Computed values

Formula & System & Method & Remark & Ionization potential [eV] \\
\hline
tin disulfide & sheet, two monolayers stacked with a 180° twist, sulfur above deeper-lying sulfur & PBE+D3(BJ) & - & 6.7 \\
molybdenum ditelluride & sheet & HSE06@PBE & - & 5.0 \\
hafnium diselenide & sheet, 180°-twisted bilayer with Se in the hollow position & HSEsol & - & 6.7 \\
platinum disulfide & sheet, two monolayers stacked with a 180° twist, sulfur above sulfur & DFT (PBE) & - & 6.0 \\
GaTe & sheet & r2SCAN meta-GGA & - & 5.6 \\
GaInS₂ & sheet, two monolayers stacked with a 180° twist, sulfur above sulfur & HSE06 hybrid DFT & doubtful & 6.9 \\